HCl on a-SiO2 with 4.1 F per nm², adsorbed as the whole molecule, 0.69 per square nanometre / RPBE-D3//r2SCAN+rVV10 (remark: not checked against measurements; one small patch, and a learned potential made the glass; the surface is metastable, as it has a lower form) / E_ads (negative for stable adsorption): -0.26 eV
gas-phase reaction Ti(OtBu)4 → Ti(OH)(OtBu)3 + Me2C=CH2 / transition-state theory on ωB97M(2)//PBE0-D3(BJ) (remark: not checked against measurements) / log10 of the high-pressure-limit rate constant in s⁻¹ at 200 °C: -10.9 / log10 of the high-pressure-limit rate constant in s⁻¹ at 300 °C: -6.6 / log10 of the high-pressure-limit rate constant in s⁻¹ at 400 °C: -3.5
amorphous InGaZnO4 of low density (4.75 g/cm³), O atom (neighbours Ga at 1.92 Å (which has 4 O), In at 2.19 Å (5 O), In at 2.23 Å (5 O), Zn at 2.23 Å (4 O); 3.85 Å from the defect) at an O vacancy (charge 0; the missing O was bonded to 2 Ga and 1 Zn; nearest metals Ga at 2.1 Å, Ga at 2.4 Å, Zn at 2.6 Å, In at 3.6 Å and In at 3.6 Å), 1 eV broadening, energy scale calibrated to ZnO's measured peak / r2SCAN with half a core hole (remark: not checked against measurements; a learned potential made the glass) / oxygen K-edge photoabsorption cross section at peak 1 of 3: 1.01 Mb / oxygen K-edge photoabsorption cross section at peak 2 of 3: 1.01 Mb / O K-edge XANES peak cross-section (peak 3 of 3): 0.50 Mb
free-standing (01-11) film of 6 cation layers cut from hexagonal (P-3m1) La2O3, indexed using lattice parameters 3.9, 3.9 and 6.1 Å, 2×1 simulation cell, 1 H2O per 55 Å² added to each of the two surfaces / r2SCAN+rVV10 (remark: not checked against measurements) / in-plane surface stress τ in the direction of the 7.86 Å cell vector (positive in tension): -0.02 N/m / surface stress component perpendicular to the 7.86 Å axis (positive in tension): 0.39 N/m / magnitude of the shear component of the surface stress along the 7.86 Å axis: 0.23 N/m
bare Ru(0001), HfCl4 adsorbed on a full inhibitor layer of pivalic acid (bound by tBuCOOH → C5H9O2* + ½ H2; 3.8 per nm²), less one molecule per cell,, 1.57 nm² cell / transition-state theory on optB88-vdW//r2SCAN+rVV10 (remark: not checked against measurements; it binds more strongly between the inhibitors; with estimated vibrations) / Arrhenius activation energy of molecular desorption at 250 °C: 0.57 eV / log10[k_des,mol (s⁻¹)] at 150 °C: 9.7 / log10[k_des,mol (s⁻¹)] at 250 °C: 11.0 / log10[k_des,mol (s⁻¹)] at 350 °C: 11.8
orthorhombic titanium monosilicide (TiSi) (No. 62), (1 0 0) face, outer planes as cut: Si/Si/Ti/Ti at depths of 0.0/0.6/1.4/2.4 Å, axes: 6.5 × 3.6 × 5.0 Å / rev-vdW-DF2 (remark: not checked against measurements) / E_surf (at mid-range chemical potentials): 2.2 J/m^2 / E_surf (Si-poor limit): 2.4 J/m^2 / E_surf (Si-rich limit): 2.0 J/m^2
antipolar orthorhombic (Pbca) HfO2 with Dy on 18.8% of the cation sites and compensating vacancies on 4.69% of the O sites, stress-free, one quasi-random Hf26Dy6O61 cell / DFT (r2SCAN) (remark: not checked against measurements; a more distorted form of the stress-free antipolar phase is lower) / smallest pseudocubic lattice constant: 5.090 Å / middle pseudocubic lattice parameter: 5.139 Å / largest pseudocubic lattice parameter: 5.259 Å
W native oxide, modeled as a-WO3 with 4.1 OH/nm², tricarbonyl(trimethylenemethane)ruthenium adsorbed on a full inhibitor layer of acetic acid (bound by AcOH + OH* → C2H3O2* + H2O; 3.4 per nm²), lateral cell area: 1.46 nm² / transition-state theory on r2SCAN+rVV10 (remark: not checked against measurements; one patch of a glass that a learned potential made; with estimated vibrations) / Arrhenius activation energy of molecular desorption at 250 °C: 0.56 eV / lg(A/s⁻¹) for desorption of the undissociated molecule, T = 250 °C: 17.6 / log10[k_des,mol (s⁻¹)] at 150 °C: 10.9 / log10[k_des,mol (s⁻¹)] at 250 °C: 12.2 / log10[k_des,mol (s⁻¹)] at 350 °C: 13.0